First-principles data

Q: What does ωB97M-V/C-PCM//B3LYP-D4 give for the In–O bond-breaking reaction with two HF in aqueous etching of In2O3, modeled by the In(OH)2(H2O)-OIn(OH)2(H2O) cluster (route starting with metal binding of the new group, in 1 M pre-associated etchant with 3 extra explicit solvent waters) (remark: this method missed its lab check; includes the metal's uptake of water; the metal may hold too few waters; forms with a further bridge, which can be much lower, were left out)?
A: The product-complex free energy at 25 °C, referenced to the free reactants is -126.5 kJ/mol.

Q: What does r2SCAN on an unrelaxed geometry taken from a crystal give for gaseous Zr(C20H29)(C7H7) (C20H29 has SMILES c1c(C2CCCC2)c[c-](C2CCCC2)c1C1CCCC1, C7H7 has SMILES C1=CC=C[CH-]C=C1) (from the crystal with space group Pna21, 8 formula units per primitive cell, an ordered model of a disordered crystal)?
A: The energy of the S = 1 state relative to the S = 0 state is 185 kJ/mol.

Task: estimate the rev-vdW-DF2 result for the reaction SiCl4* → SiCl3* + Cl* on Co/Si-terminated CoSi(100) precovered with 6.8 Cl per nm² (1.17 nm² cell) (remark: the surface itself rearranges; the layer rearranges into a higher form than its reference, and a lower one may exist; DFT didn't follow the whole path).
Answer: d(Si–Cl) at the transition state for the bond being cleaved 2.16 Å, modulus of the imaginary harmonic frequency of the transition structure on a rigid slab 104 cm-1, net adsorbate charge at the transition state from Bader analysis -0.15 e and ZPE(TS) − ZPE(reactant state) -0.01 eV

Task: estimate the r2SCAN result for (01-12) cleavage through a layer of interstitial H in Al2O3 (alumina) in R-3c (corundum-type structure, 2.05 H per nm² or 1 per 2 primitive cells of the plane, neutral cell, cut between atomic planes 1.35 Å apart, with O outermost on both sides) (remark: not checked against measurements; may depend on the slab's thickness).
Answer: E_seg per H atom (bulk → relaxed cleavage surface, negative values weaken cohesion) -2.09 eV, relaxed (W_sep − W_sep,pure)/W_sep,pure -17.4 % and relaxed work of separation W_sep (both surfaces combined) 3.25 J/m2

Q: What does RPBE give for Pd2Si (palladium silicide) in P-62m (Fe2P structure, sheared on the (01-10) plane in the [0001] direction, all other stresses zero) (remark: the same calculation in r2SCAN missed its lab check; in r2SCAN an instability sets in before the peak)?
A: The ideal shear strength (first maximum of the true stress) is 11.5 GPa.

Q: What does optB88-vdW//rev-vdW-DF2 give for the reaction Al(CH3)2Cl* → Al(CH3)Cl* + CH3* on Al-terminated Al3Ta(110) whose surface already holds 8.6 CH3 per nm² (simulation cell of 1.4 nm² in the surface plane) (remark: the same calculation in rev-vdW-DF2 missed its lab check on clean surfaces' barriers; the layer has a lower arrangement that the search missed; the layer rearranges into a higher form than its reference, and a lower one may exist; the clean surface was searched harder than the layer; it binds differently on the clean surface; the clean surface's value is doubtful)?
A: The ΔETS relative to the clean surface (gas-phase reference for both) is 3.59 eV.

Task: estimate the HSE06 result for Ca_Ga–P_N in wurtzite gallium nitride in P63mc (total magnetization (μB): 0 for q = +1, 1 for q = 0, metastable minimum for q = 0) (remark: a lower electronic state was found; the carrier changes its orbital on the way; one vibration describes it poorly; from an extrapolated curve; such barriers missed their lab check, and real ones can be far lower).
Answer: height of the crossing point above the initial-state minimum in the configuration coordinate diagram, electron capture at q = +1 0.04 eV

Q: What does r2SCAN give for an O atom (bonded to 3 In and 1 Ga at 1.93 to 2.44 Å) in amorphous In-Ga oxide (In:Ga = 2:1) (defect-free, quenched sample 6) (remark: such values missed their lab check; a learned potential made the glass)?
A: The C_Q (e²qQ/h) of ¹⁷O is 2.16 MHz and the quadrupole asymmetry parameter η is 0.64.